Computed values

bare GaAs(110), surface Ga atom (bonded to 3 As, and to Cl of the adsorbate; 0.6 Å below the adsorbate-free surface's top heavy atom) beside intact adsorbed Cl2, coverage 0.74 per nm²
functional: r2SCAN+rVV10
remark: at best metastable, as a reacted form is lower
distance from Ga to its nearest bonded As neighbour: 2.41 Å
largest bonded Ga–As distance: 2.57 Å
d(Ga–Cl_ads): 2.35 Å